First-principles data

Task: estimate the PBEsol result for a Sc dopant on a Ti site (next to 1 Ge, 6 Ni and 4 Si) in Ti4Ni4GeSi3 (Pm, No. 6) (12.5% Sc doping).
Answer: a 6.154 Å, unit cell dimension b 3.666 Å, c 7.011 Å, average distance from the dopant site to its 11 nearest neighbors 2.743 Å and ΔV_atom/V_atom 1.510 %

Task: estimate the HSE06 result for FeGe5N6O3 (P1) (middle pair).
Answer: a 7.631 Å, unit cell dimension b 7.586 Å, c 7.803 Å and minimum Fe–Fe separation 4.466 Å

Task: estimate the r²SCAN+rVV10 result for a Ga dopant on a Tl site in gold thallium bromide (AuTlBr4) (C2/m, No. 12) (12.5% Ga doping).
Answer: a 7.689 Å, unit cell dimension b 12.88 Å, c 4.140 Å, average distance from the dopant site to its 8 nearest neighbors 3.302 Å and ΔV_atom/V_atom -0.697 %

Task: estimate the r2SCAN result for Y12Ni6Sn intermetallic (Im-3, No. 204).
Answer: a 9.731 Å

Task: estimate the r2SCAN result for a Mg dopant on a Pt site in L11 PtCu (1/16 substitution).
Answer: a 2.726 Å, c 12.72 Å, average distance from the dopant site to its 12 nearest neighbors 2.685 Å and ΔV_atom/V_atom 0.188 %

Task: estimate the r2SCAN result for a Te dopant on a Se site in NaCl-type YSe (1/27 substitution).
Answer: a 5.776 Å, average distance from the dopant site to its 6 nearest neighbors 3.032 Å and ΔV_atom/V_atom 0.846 %

Q: What does r2SCAN give for a Sn dopant on an Al site in TiMnFeAl intermetallic (F-43m, No. 216) (1/8 substitution) (remark: doubtful)?
A: The a is 6.074 Å, the average distance from the dopant site to its 8 nearest neighbors is 2.698 Å and the ΔV_atom/V_atom is 1.873 %.

Task: estimate the r2SCAN result for Nb substituting for Ti in V2Ti2O7 (C2/m) (1 in 6).
Answer: a 6.250 Å, unit cell dimension b 8.565 Å, c 5.115 Å, average distance from the dopant site to its 5 nearest neighbors 1.936 Å and ΔV_atom/V_atom 2.352 %

Q: What does r2SCAN give for PtAgCuAl3 intermetallic (Pmm2, No. 25)?
A: The a is 4.144 Å, the unit cell dimension b is 4.147 Å and the c is 5.969 Å.

Task: estimate the r2SCAN result for a Sr dopant on a Cs site in cesium potassium platinum oxide (CsKPt2O4) (Pm, No. 6) (1/4 substitution).
Answer: a 4.884 Å, unit cell dimension b 6.028 Å, c 6.259 Å, average distance from the dopant site to its 9 nearest neighbors 2.800 Å and ΔV_atom/V_atom -6.642 %

Task: estimate the r2SCAN result for a Mg dopant on an In site (5-fold site) in cadmium indium oxide (Cd3In2O6) (R3m, No. 160) (1/6 substitution).
Answer: a 3.522 Å, c 45.14 Å, average distance from the dopant site to its 5 nearest neighbors 2.028 Å and ΔV_atom/V_atom -1.840 %

Task: estimate the r2SCAN result for Ca substituting for In in PdIn (Pm-3m) (1 in 16).
Answer: a 3.279 Å, average distance from the dopant site to its 8 nearest neighbors 2.933 Å and ΔV_atom/V_atom 1.156 %

Q: What does r2SCAN give for In2Ga2N3As (R3m, No. 160)?
A: The a is 3.556 Å, the c is 35.22 Å, the crystal density is 6.276 g cm⁻³, the ⟨dNN⟩ is 2.064 Å and the minimum interatomic distance is 1.919 Å.

Q: What does r²SCAN+D3(BJ) give for hafnium tin sulfide (HfSnS4) (P3m1, No. 156)?
A: The a is 3.645 Å and the c is 23.81 Å.

Task: estimate the r2SCAN result for TiVRhGa intermetallic (F-43m, No. 216).
Answer: a 6.132 Å

Task: estimate the r2SCAN result for an Al dopant on a Hg site in HgZn2S2Te (Imm2, No. 44) (1/5 substitution).
Answer: a 4.043 Å, unit cell dimension b 12.49 Å, c 5.716 Å, average distance from the dopant site to its 4 nearest neighbors 2.472 Å and ΔV_atom/V_atom -0.457 %

Q: What does PBEsol give for MnNi3Zn2 intermetallic (P-3m1, No. 164)?
A: The a is 4.021 Å, the c is 9.855 Å, the crystal density is 8.707 g cm⁻³, the ⟨dNN⟩ is 2.454 Å and the minimum interatomic distance is 2.443 Å.

Task: estimate the r2SCAN result for yttrium iridium antimonide (Y5Ir2Sb) (I4/mcm, No. 140).
Answer: a 7.767 Å and c 13.45 Å

Q: What does r2SCAN give for a Hg dopant on an Au site (10-fold site) in PdAu6 intermetallic (P4/mmm, No. 123) (1/24 substitution)?
A: The a is 4.003 Å, the c is 8.097 Å, the average distance from the dopant site to its 10 nearest neighbors is 2.882 Å and the ΔV_atom/V_atom is 0.518 %.

Q: What does r2SCAN give for a Lu dopant on a Mn site in manganese boride (MnB) (Cmcm, No. 63) (12.5% Lu doping)?
A: The a is 3.072 Å, the unit cell dimension b is 7.933 Å, the c is 2.987 Å, the average distance from the dopant site to its 7 nearest neighbors is 2.389 Å and the ΔV_atom/V_atom is 9.084 %.

Q: What does r2SCAN give for francium palladium antimonide (Fr2PdSb) (Amm2, No. 38)?
A: The a is 7.324 Å, the unit cell dimension b is 12.09 Å, the c is 7.893 Å, the crystal density is 6.410 g cm⁻³, the ⟨dNN⟩ is 3.123 Å and the average distance between Sb and its 2 nearest neighbours is 2.569 Å.

Q: What does r2SCAN give for hafnium zirconium gold germanide (HfZrAu2Ge4) (P4mm, No. 99)?
A: The a is 3.907 Å and the c is 9.423 Å.

Task: estimate the r2SCAN result for an Al dopant on a Ge site (site 6 of 6) in Ge11C (C2, No. 5) (1/22 substitution).
Answer: a 8.169 Å, unit cell dimension b 8.073 Å, c 7.007 Å, mean dopant–nearest-neighbour distance 2.034 Å and ΔV_atom/V_atom 0.320 %

Q: What does r2SCAN give for In substituting for Al in a sheet of MgAl2Se4 (1 in 8)?
A: The a is 3.913 Å, the distance between the outermost atomic planes is 9.671 Å, the average distance from the dopant site to its 4 nearest neighbors is 2.593 Å and the ΔA_atom/A_atom is 1.268 %.